Calculated properties

At the DD-r2SCANH with spin-orbit coupling level, triclinic Hg2ZnTe2I2 (P1) shows an excess of the smallest direct bandgap over the fundamental bandgap at the DD-r2SCANH level of 0.01 eV. At the DD-r2SCANH with spin-orbit coupling level, orthorhombic BaAg2SiS4 (I222) shows an excess of the smallest direct bandgap over the fundamental bandgap at the DD-r2SCANH level of 0.27 eV. According to DD-r2SCANH with spin-orbit coupling, monoclinic Sr2PbWO6 (P21/c) has an excess of the smallest direct bandgap over the fundamental bandgap at the DD-r2SCANH level of 0.06 eV. According to DD-r2SCANH, monoclinic CaCH (C2/m) has an excess of the smallest direct bandgap over the fundamental bandgap at the DD-r2SCANH level of 1.37 eV. According to DD-r2SCANH with spin-orbit coupling, Pb2ZnO2I2 (C2/m) has an excess of the smallest direct bandgap over the fundamental bandgap at the DD-r2SCANH level of 0.05 eV. At the DD-r2SCANH with spin-orbit coupling level, chalcopyrite-type ZnSiP2 shows an excess of the smallest direct bandgap over the fundamental bandgap at the DD-r2SCANH level of 0.00 eV. At the DD-r2SCANH with spin-orbit coupling level, Zn2PCl (I-42d) shows an excess of the smallest direct bandgap over the fundamental bandgap at the DD-r2SCANH level of 0.12 eV. At the DD-r2SCANH with spin-orbit coupling level, Rb2Bi2S3F2 (C2/m) shows an excess of the smallest direct bandgap over the fundamental bandgap at the DD-r2SCANH level of 0.05 eV. At the DD-r2SCANH with spin-orbit coupling level, hexagonal CsSrBiO3 (P63mc) shows an excess of the smallest direct bandgap over the fundamental bandgap at the DD-r2SCANH level of 0.05 eV. At the DD-r2SCANH with spin-orbit coupling level, orthorhombic CsNbB2O6 (Pmn21) shows an excess of the smallest direct bandgap over the fundamental bandgap at the DD-r2SCANH level of 0.30 eV. At the DD-r2SCANH with spin-orbit coupling level, hexagonal Ba3Ti3O6(BO3)2 (P-62m) shows an excess of the smallest direct bandgap over the fundamental bandgap at the DD-r2SCANH level of 0.44 eV. According to DD-r2SCANH with spin-orbit coupling, monoclinic Ra2LaTaO6 (C2/m) has an excess of the smallest direct bandgap over the fundamental bandgap at the DD-r2SCANH level of 0.06 eV. At the DD-r2SCANH with spin-orbit coupling level, roquesite (CuInS2) shows an excess of the smallest direct bandgap over the fundamental bandgap at the DD-r2SCANH level of 0.00 eV. According to DD-r2SCANH with spin-orbit coupling, Ag4CuI4Br (I4) has an excess of the smallest direct bandgap over the fundamental bandgap at the DD-r2SCANH level of 0.44 eV. At the DD-r2SCANH with spin-orbit coupling level, rhombohedral NaSnBr3 (R3c) shows an excess of the smallest direct bandgap over the fundamental bandgap at the DD-r2SCANH level of 0.01 eV. According to DD-r2SCANH with spin-orbit coupling, rhombohedral RbAgF6 (R-3) has an excess of the smallest direct bandgap over the fundamental bandgap at the DD-r2SCANH level of 0.00 eV.